Relaxed structures from a DFT study of a single Ag adatom on monolayer WS2 under 3% of biaxial tension

They can include metastable forms and reference structures, such as a clean host or a free molecule. Learned potentials proposed many of the starting structures, and made any amorphous part.

A clean slab (32 S and 16 W atoms), relaxed in r2SCAN+rVV10:
48
Lattice="13.0608 0 0 6.5304 11.311 0 0 0 18.6" pbc="T T F"
S 1.633 0.943 2.031
S 4.898 0.943 2.031
S 8.163 0.943 2.031
S 11.428 0.943 2.031
S 3.265 3.77 2.031
S 6.53 3.77 2.031
S 9.796 3.77 2.031
S 13.061 3.77 2.031
S 4.898 6.598 2.031
S 8.163 6.598 2.031
S 11.428 6.598 2.031
S 14.693 6.598 2.031
S 6.53 9.426 2.031
S 9.796 9.426 2.031
S 13.061 9.426 2.031
S 16.326 9.426 2.031
W 0 0 3.562
W 3.265 0 3.562
W 6.53 0 3.562
W 9.796 0 3.562
W 1.633 2.828 3.562
W 4.898 2.828 3.562
W 8.163 2.828 3.562
W 11.428 2.828 3.562
W 3.265 5.655 3.562
W 6.53 5.655 3.562
W 9.796 5.655 3.562
W 13.061 5.655 3.562
W 4.898 8.483 3.562
W 8.163 8.483 3.562
W 11.428 8.483 3.562
W 14.693 8.483 3.562
S 1.633 0.943 5.094
S 4.898 0.943 5.094
S 8.163 0.943 5.094
S 11.428 0.943 5.094
S 3.265 3.77 5.094
S 6.53 3.77 5.094
S 9.796 3.77 5.094
S 13.061 3.77 5.094
S 4.898 6.598 5.094
S 8.163 6.598 5.094
S 11.428 6.598 5.094
S 14.693 6.598 5.094
S 6.53 9.426 5.094
S 9.796 9.426 5.094
S 13.061 9.426 5.094
S 16.326 9.426 5.094

A clean slab (32 S and 16 W atoms), relaxed in rev-vdW-DF2:
48
Lattice="13.074 0 0 6.537 11.3224 0 0 0 18.6188" pbc="T T F"
S 1.634 0.944 2.023
S 4.903 0.944 2.023
S 8.171 0.944 2.023
S 11.44 0.944 2.023
S 3.268 3.774 2.023
S 6.537 3.774 2.023
S 9.806 3.774 2.023
S 13.074 3.774 2.023
S 4.903 6.605 2.023
S 8.171 6.605 2.023
S 11.44 6.605 2.023
S 14.708 6.605 2.023
S 6.537 9.435 2.023
S 9.806 9.435 2.023
S 13.074 9.435 2.023
S 16.343 9.435 2.023
W 0 0 3.566
W 3.268 0 3.566
W 6.537 0 3.566
W 9.806 0 3.566
W 1.634 2.831 3.566
W 4.903 2.831 3.566
W 8.171 2.831 3.566
W 11.44 2.831 3.566
W 3.268 5.661 3.566
W 6.537 5.661 3.566
W 9.806 5.661 3.566
W 13.074 5.661 3.566
W 4.903 8.492 3.566
W 8.171 8.492 3.566
W 11.44 8.492 3.566
W 14.708 8.492 3.566
S 1.634 0.944 5.109
S 4.903 0.944 5.109
S 8.171 0.944 5.109
S 11.44 0.944 5.109
S 3.268 3.774 5.109
S 6.537 3.774 5.109
S 9.806 3.774 5.109
S 13.074 3.774 5.109
S 4.903 6.605 5.109
S 8.171 6.605 5.109
S 11.44 6.605 5.109
S 14.708 6.605 5.109
S 6.537 9.435 5.109
S 9.806 9.435 5.109
S 13.074 9.435 5.109
S 16.343 9.435 5.109

A clean slab (32 S and 16 W atoms), relaxed in PBEsol:
48
Lattice="12.9627 0 0 6.4814 11.226 0 0 0 18.4603" pbc="T T F"
S 1.62 0.935 2.002
S 4.861 0.935 2.002
S 8.102 0.935 2.002
S 11.342 0.935 2.002
S 3.241 3.742 2.002
S 6.481 3.742 2.002
S 9.722 3.742 2.002
S 12.963 3.742 2.002
S 4.861 6.549 2.002
S 8.102 6.549 2.002
S 11.342 6.549 2.002
S 14.583 6.549 2.002
S 6.481 9.355 2.002
S 9.722 9.355 2.002
S 12.963 9.355 2.002
S 16.203 9.355 2.002
W 0 0 3.536
W 3.241 0 3.536
W 6.481 0 3.536
W 9.722 0 3.536
W 1.62 2.807 3.536
W 4.861 2.807 3.536
W 8.102 2.807 3.536
W 11.342 2.807 3.536
W 3.241 5.613 3.536
W 6.481 5.613 3.536
W 9.722 5.613 3.536
W 12.963 5.613 3.536
W 4.861 8.419 3.536
W 8.102 8.419 3.536
W 11.342 8.419 3.536
W 14.583 8.419 3.536
S 1.62 0.935 5.069
S 4.861 0.935 5.069
S 8.102 0.935 5.069
S 11.342 0.935 5.069
S 3.241 3.742 5.069
S 6.481 3.742 5.069
S 9.722 3.742 5.069
S 12.963 3.742 5.069
S 4.861 6.549 5.069
S 8.102 6.549 5.069
S 11.342 6.549 5.069
S 14.583 6.549 5.069
S 6.481 9.355 5.069
S 9.722 9.355 5.069
S 12.963 9.355 5.069
S 16.203 9.355 5.069
